trigonal Fe2Si3 [P-3m1, No. 164], Sb in dilute solid solution; DFT (r2SCAN); heat of solution of Sb 1.85 eV; heat of solution of Sb at saturation 1.85 eV; change of volume by one atom of Sb 9.1 Å³
V2Mo2C3 [C2/m], dilute Sb solute; DFT (r2SCAN); heat of solution of Sb 4.49 eV; heat of solution of Sb at saturation 4.49 eV; change of volume by one atom of Sb 5.2 Å³
monoclinic MgNiSi2 [P2_1/m, No. 11], Sb in dilute solid solution; DFT (r2SCAN); heat of solution of Sb 0.58 eV; heat of solution of Sb at saturation 1.46 eV; change of volume by one atom of Sb 10.5 Å³
C40 tantalum disilicide [P6_422, No. 181], Sb in dilute solid solution; DFT (r2SCAN); heat of solution of Sb 1.71 eV; heat of solution of Sb at saturation 1.71 eV; change of volume by one atom of Sb 9.2 Å³
orthorhombic V5Co [Cmmm, No. 65], Sb in dilute solid solution; DFT (r2SCAN); heat of solution of Sb -0.22 eV; heat of solution of Sb at saturation 0.90 eV; change of volume by one atom of Sb 12.4 Å³
Zr7N8 [P-1], dilute Sb solute; DFT (r2SCAN); heat of solution of Sb 3.97 eV; heat of solution of Sb at saturation 3.97 eV; change of volume by one atom of Sb 5.6 Å³
orthorhombic HfRuGe2 [Pbam, No. 55], Sb in dilute solid solution; DFT (r2SCAN); heat of solution of Sb 0.55 eV; heat of solution of Sb at saturation 0.55 eV; change of volume by one atom of Sb 6.2 Å³; excess of the heat at saturation over that from the element 0.00 eV
CrB-type YGe, Sb in dilute solid solution; DFT (r2SCAN); heat of solution of Sb -0.62 eV; heat of solution of Sb at saturation 0.96 eV; change of volume by one atom of Sb 9.2 Å³